Crystal, Space group, System, Method, Result
Cr2MoCu12, No. 87, -, DFT (LDA), density of states within about 0.4 eV of the Fermi level 0.587 states/eV per atom; spin polarisation near the Fermi level 45.05 %; largest spin moment on one atom 3.007 μB
W4MoGe3, No. 140, same cell size and shape as Nb4MoGe3, DFT-r2SCAN, density of states within about 0.4 eV of the Fermi level 0.628 states/eV per atom; shear modulus (Hill average) 65.07 GPa; Young's modulus (Hill average) 172.4 GPa; elastic constant C11 261.6 GPa; elastic constant C12 135.2 GPa; elastic constant C13 107.0 GPa
MoSn4S10, No. 164, -, rev-vdW-DF2, density of states within about 0.4 eV of the Fermi level 0.195 states/eV per atom
NiPtAl12, No. 2, -, DFT-PBEsol, density of states within about 0.4 eV of the Fermi level 0.349 states/eV per atom
NiCu4, No. 84, -, optB88-vdW, density of states within about 0.4 eV of the Fermi level 0.497 states/eV per atom
RuCo2IrRh2Al6, Pmm2, -, BLYP, density of states within about 0.4 eV of the Fermi level 0.292 states/eV per atom
TaWZr2S8, No. 156, -, DFT (LDA), density of states within about 0.4 eV of the Fermi level 0.367 states/eV per atom
In6S2Se2Te5, C2/m, on the lattice of Sb6S2Se2Te5, DFT (LDA), density of states within about 0.4 eV of the Fermi level 0.320 states/eV per atom